Task: estimate the r2SCAN+rVV10 result for the band of the rock of CH3 bonded to Al and Hf (mixed with the rock of CH3 bonded to Al; 2 modes per cell) at the reacting site after the step O-H* + AlMe3 → O-AlMe2* + CH4 on OH-covered monoclinic HfO2(-111) (2.3 terminal OH nm⁻², 2.3 bridging OH nm⁻²) (1.3 nm² cell) (remark: such values missed their lab check in r2SCAN+rVV10; the product may have lower forms).
Answer: ω_harm (lowest mode of the band) 586 cm⁻¹ and highest harmonic frequency in the band 606 cm⁻¹

Q: What does LAK on r2SCAN geometries give for a Ga atom (with a share of the trapped electrons; neighbours O at 1.88, 1.94, 2.11 and 2.24 Å; nearest metal Ga at 2.46 Å; 1.87 Å from the defect) at an O vacancy (charge 0; the missing O was bonded to 3 Ga; nearest metals Ga at 1.5 Å, Ga at 1.9 Å, Ga at 2.2 Å, Ga at 3.1 Å and Zn at 3.4 Å) in amorphous Ga-Zn oxide (Ga:Zn = 2:1) (remark: such values missed their lab check; a learned potential made the glass; includes a lasting rearrangement of the glass)?
A: The ⁷¹Ga quadrupole coupling constant (C_Q) is 24.2 MHz and the asymmetry parameter of the nuclear quadrupole interaction is 0.70.

Task: estimate the binary-encounter-Bethe (BEB) theory on G0W0 levels//ωB97X-D3(BJ) result for gaseous Hf(EtCp)(NMe2)2 (name: bis(dimethylamido)(ethylcyclopentadienyl)hafnium) (remark: not checked against measurements).
Answer: electron collisional ionisation rate coefficient in a Maxwellian plasma with kT_e = 2 eV 3.5e-15 m³/s, electron collisional ionisation rate coefficient in a Maxwellian plasma with kT_e = 3 eV 1.6e-14 m³/s, electron collisional ionisation rate coefficient in a Maxwellian plasma with kT_e = 5 eV 7.7e-14 m³/s and electron collisional ionisation rate coefficient in a Maxwellian plasma with kT_e = 10 eV 3.3e-13 m³/s

Q: What does rev-vdW-DF2 give for Rh(acac)(CO)2 adsorbed on Rh(100) (acac: acetylacetonate) (remark: this method missed its lab check)?
A: The binding energy to the surface (negative if bound) is -4.09 eV and the formation energy relative to Rh(s), CH4(g), H2O(g) and H2(g) is 5.64 eV.

Task: estimate the r2SCAN+rVV10//rev-vdW-DF2 result for the reaction Al(CH3CH(CH2)CH3)(EtCp)* → Al(CH3CH(CH2)CH3)* + (EtCp)* on Al-terminated NiAl(100) (remark: the same calculation in rev-vdW-DF2 missed its lab check; an adsorbate's ring lies on the surface, and has nearly left its metal; no saddle, as the path falls straight to the products; the top lies below the separated reactants or products).
Answer: ΔE_max of the proposed path vs. adsorbed reactant -0.03 eV

Q: What does optB86b-vdW on r2SCAN geometries give for vacancy-mediated Au diffusion in TiTaN2 [I4_1/amd, No. 141] (alloy with ordered site occupancy, diffusing atom at a N lattice site, forming a pair with a missing N atom) (remark: not checked against measurements; activation energies built on it missed their lab check)?
A: The E_m along [010] is 2.91 eV, the upper bound on the 3D migration barrier is 2.97 eV and the highest saddle-point energy for solute jumps, relative to the most stable solute–vacancy pair is 2.34 eV.

Q: What does ωB97X-D3(BJ) give for the transition state of the gas-phase protolysis Pt(CH3)2(cod) + PH3 → Pt(CH3)(PH2)(cod) + CH4 (singlet path, step 2 of 2; cod: 1,5-cyclooctadiene)?
A: The imaginary frequency magnitude is 884 cm⁻¹, the additional inter-reactant Pt–H bond distance is 1.60 Å, the Pt–H Mayer BO (additional inter-reactant bond) is 0.58 and the sum of Hirshfeld charges on the atoms of the first reactant is 0.23 e.

Q: What does DFT (r2SCAN) give for a Zn atom (bonded to 4 O; 2.02 Å from the defect) at an O vacancy holding one H (charge +1; as H on metal; the missing O was bonded to 2 In and 2 Zn; nearest metals Zn at 2.0 Å, Zn at 2.0 Å, In at 2.2 Å, In at 2.9 Å and Zn at 3.2 Å) in amorphous In-Zn oxide (In:Zn = 1:5) (remark: such values missed their lab check; a learned potential made the glass)?
A: The ⁶⁷Zn quadrupolar coupling constant C_Q is 31.8 MHz and the asymmetry parameter of the nuclear quadrupole interaction is 0.05.

Q: What does rev-vdW-DF2//r2SCAN+rVV10 give for the ligand transfer F* + SnCl2 → Cl* + SnFCl, which hands Cl to a top Si atom (originally bonded to 3 O and 1 F) on α-cristobalite SiO2(101) with an F coverage of 4.9 nm⁻² (1.63 nm² cell) (remark: not checked against measurements)?
A: The initial-state adsorption energy E_ads (negative values indicate binding) is -0.43 eV, the overall reaction energy, separated reactants to separated products is 0.71 eV, the reaction energy with products still adsorbed, relative to the separated reactants is 0.30 eV and the desorption energy of the volatile product is 0.41 eV.

Task: estimate the r2SCAN with HSE06 band edges result for a Pd-for-Sn substitution in Zn2SnO4 (zinc orthostannate) [#91] (with the pure elements as reservoirs) (remark: not checked against measurements).
Answer: defect formation energy with E_F halfway between the VBM and CBM 3.87 eV and thermodynamically stable charge state at E_F = E_VBM + E_g/2 0.00 e

Q: What does rev-vdW-DF2 give for SiF3* on Si-terminated ZrSi2(021) (c < a < b)?
A: The shortest interfacial F–Zr bond, adsorbate F to surface Zr is 2.56 Å, the minimum Si-Si bond length between adsorbate and surface is 2.30 Å, the shortest interfacial Si–Zr bond, adsorbate Si to surface Zr is 3.35 Å and the length of the longest F-Si bond within the adsorbed species is 1.64 Å.

Q: What does hybrid DFT (HSE06) give for an Ag-for-Mg substitution in MgO (magnesium oxide) (charge 0, spin 1/2, about D4h symmetry, nucleus: Ag with 6 O at 2.14 to 2.26 Å, part of the defect and with the most spin)?
A: The site spin magnetisation (Voronoi-cell integration) is 0.505 electrons, the s-projected spin magnetization within the atom's PAW sphere is -0.004 electrons, the spin-up minus spin-down p occupation in the atom's PAW sphere is -0.005 electrons and the d-orbital spin population in the atom's PAW sphere is 0.526 electrons.

Q: What does rev-vdW-DF2 give for an ordered monolayer of the alkyne C20H38 (R-C≡CH → RCC* + ½ H2, R = octadecyl) on clean aluminum (111) surface (4.84 molecules per nm², 1 per cell) (remark: this kind of calculation missed its lab check)?
A: The adlayer thickness from the outermost atom of the uncoated surface to that of the adsorbates, disregarding hydrogen is 21.3 Å.

Q: What does RPBE ΔSCF on r2SCAN+rVV10 geometries give for a C atom (bonded to 2 H and 2 C; one of 2 alike) of intact adsorbed BuOH on Mo(110)-(2×1)-O (θ = 1/2, 3-fold hollow sites) (coverage 0.89 per nm²) (remark: not checked against measurements; the hole is probably overscreened in this small cell)?
A: The core-level C 1s binding-energy shift (relative to C bonded to 2 H and 2 C in gaseous BuOH, a mean over 2 such atoms, after adding the adsorbate-free surface's work function) is -0.22 eV.

Q: What does r2SCAN+rVV10 give for the band of the antisymmetric Al-O stretch of OH bonded to three Al (mixed with the bend of OH bonded to Al; motion of the slab's own bonds; 9 modes per cell) on hydroxylated α-Al2O3(0001), with 5.1 terminal OH and 5.1 bridging OH per nm² (1.4 nm² cell) (remark: not checked against measurements)?
A: The IR band intensity per simulation cell (electric field along the surface normal) is 0.0 km/mol.

Q: What does RPBE give for a single Pt adatom at an A step (with a square microfacet) of Hf(0001) (remark: the same calculation in r2SCAN+rVV10 missed its lab check on barriers; the program warned about an electronic state; the slab's magnetism may be an artefact)?
A: The hopping activation energy along the base of the step is 0.668 eV.

Task: estimate the r2SCAN+rVV10//rev-vdW-DF2 result for the reaction TiCpCl3* → TiCpCl2* + Cl* on Si-terminated C54-TiSi2(111) precovered with 3.3 (Cp) per nm² (1.82 nm² cell) (remark: the same calculation in rev-vdW-DF2 missed its lab check on clean surfaces' barriers; only an estimate, as no saddle converged; the clean surface's cell may differ in width; it binds differently on the clean surface).
Answer: transition-state destabilization relative to the clean surface, both energies referenced to the gas (positive = less stable) 0.50 eV

Q: What does r2SCAN-D4/SMD//B3LYP-D4 give for Si-F bond breaking on halogen-etched silicon with H2O as the attacking species (Si(SiH3)3-F cluster, aq.) (2 further explicit waters, in pure water, associative path) (remark: this method missed its lab check; in ωB97M-V/SMD it lies below a neighboring minimum, so is no barrier from that side)?
A: The relative Gibbs energy of TS2 (hydrogen transfer, 25 °C, separated reactants as zero) is 61.4 kJ/mol.

Task: estimate the r2SCAN+rVV10 result for the reaction Si-Si + CH3OH → Si-OCH3 + H-Si of one molecule with one Si-Si bond in amorphous Si40C44H60 (SiC:H, [H] = 42 at.%) (at one 2.38 Å bond picked as typical, with the attacked Si bonded to 3 C and 1 Si, and the leaving Si to 3 C and 1 Si at angles of 97°, 109° and 115° to the bond) (remark: barely checked against measurements; the glass is a bond-switching model; other bonds change too; probably about 0.2 eV too low, to judge by coupled cluster on molecules).
Answer: TS energy (relative to the isolated molecule and bare glass) 2.53 eV and transition-state energy above the molecule's lowest state beside the bond 3.19 eV

Q: What does PBE0-D3(BJ)//ωB97X-D3(BJ) give for the gas-phase addition RuOF4 + HBr → Ru(OH)BrF4 (remark: not checked against measurements; spin-contaminated; part of the path wasn't followed, so the barrier may be higher; a far lower saddle may exist)?
A: The 298 K activation enthalpy for the triplet channel measured from the separated-reactant asymptote is 90.3 kJ/mol.

Task: estimate the rev-vdW-DF2 result for the reaction W(CH3)6(g) + 6 HCOOH(g) → W(s) + 12 CO(g) + 15 H2(g) (remark: this method missed its lab check, putting depositions too far uphill).
Answer: reaction energy from total electronic energies 13.98 eV, Gibbs reaction energy at 200 °C, all gases at 1 bar each -1.96 eV, Gibbs reaction energy at 300 °C, all gases at 1 bar each -4.59 eV and Gibbs reaction energy at 400 °C, all gases at 1 bar each -7.23 eV

Task: estimate the DFT (r2SCAN) result for an In atom (bonded to 5 O; 2.91 Å from the defect) at an O vacancy (charge 0; the missing O was bonded to 1 In and 3 Zn; nearest metals In at 1.9 Å, Zn at 2.0 Å, Zn at 2.3 Å, Zn at 2.4 Å and In at 2.9 Å) in amorphous In-Zn-O with In:Zn = 1:1 (remark: not checked against measurements; a learned potential made the glass; it may ionize in a larger cell; with the core hole its sign may differ).
Answer: In 1s BE shift (initial state only) vs. mean In BE of the defect-free film -0.08 eV and initial-state In 1s core-level binding energy shift relative to the same atom in the defect-free structure 0.05 eV

Q: What does DD-r2SCAN give for an As–F defect pair (As(N)–F(N)) in GaN (gallium nitride) (net spin 0 μB at charge +2 and 1 μB at charge +1, in a metastable form at charge +2) (remark: one charge is never the lowest (negative U); such values missed their lab check)?
A: The lattice relaxation energy in charge state +2, starting from the relaxed structure of charge state +1 is 1.47 eV.

Q: What does G0W0@ωB97X-D3(BJ)//ωB97X-D3(BJ) give for gaseous MoCpMe (name: (cyclopentadienyl)(methyl)molybdenum) (remark: not checked against measurements)?
A: The binding energy of occupied level 13 counted down from the HOMO, degenerate levels counted once is 17.7 eV, the binding energy of occupied level 14 counted down from the HOMO, degenerate levels counted once is 18.2 eV, the binding energy of occupied level 15 counted down from the HOMO, degenerate levels counted once is 20.8 eV, the binding energy of occupied level 16 counted down from the HOMO, degenerate levels counted once is 22.7 eV and the binding energy of occupied level 17 counted down from the HOMO, degenerate levels counted once is 27.0 eV.